Computed values

DFT (r2SCAN) gives an In$_{2}$VO$_{5}$(203) slab in Pnma, No. 62 a vacuum work function of 4.82 eV. DFT (r2SCAN) gives a FeCo(331) slab in Fd$\bar{3}$m, No. 227 a vacuum work function of 4.45 eV. r2SCAN+rVV10 predicts that an Y$_{2}$CuGe$_{3}$(20$\bar{2}$1) slab in P6/mmm, No. 191 has a vacuum work function of 4.02 eV. r2SCAN+rVV10 gives a Pd$_{2}$Se$_{3}$(101) slab in Pbcn, No. 60 a vacuum work function of 5.26 eV. DFT (r2SCAN) predicts that an Y$_{5}$SnTe$_{4}$(001) slab in I4/m, No. 87 has a vacuum work function of 3.12 eV. r2SCAN+rVV10 gives the (001) surface of Cu2Sn in P4/nmm a vacuum work function of 4.66 eV. DFT (r2SCAN) predicts that a Mg$_{3}$Ag(0001) slab in P6$_{3}$/mmc, No. 194 has a vacuum work function of 4.06 eV. DFT (r2SCAN) predicts that a Ru$_{3}$Si(102) slab in P4/mmm, No. 123 has a vacuum work function of 5.12 eV. r2SCAN+rVV10 predicts that a NdSb$_{2}$(100) slab in Cmce, No. 64 has a vacuum work function of 4.33 eV. DFT-PBEsol predicts that a Nb$_{5}$Sb$_{4}$(120) slab in I4/m, No. 87 has a vacuum work function of 4.59 eV. DFT (r2SCAN) gives an YCu$_{4}$Si$_{2}$(201) slab in P4$_{2}$/mnm, No. 136 a vacuum work function of 4.21 eV. DFT (r2SCAN) predicts that the (10-10) surface of ZrFe3 in P63/mmc has a vacuum work function of 3.90 eV. DFT (r2SCAN) gives a Zr$_{3}$AuS(011) slab in Cmcm, No. 63 a vacuum work function of 3.42 eV. DFT (r2SCAN) gives an YAuIn$_{2}$(001) slab in I4/mmm, No. 139 a vacuum work function of 4.13 eV. DFT-PBEsol gives an Y$_{2}$Zr$_{2}$N$_{3}$(01$\bar{1}$5) slab in R$\bar{3}$m, No. 166 a vacuum work function of 2.88 eV. DFT (r2SCAN) gives a Ti$_{4}$ON(201) slab in P2/m, No. 10 a vacuum work function of 3.93 eV.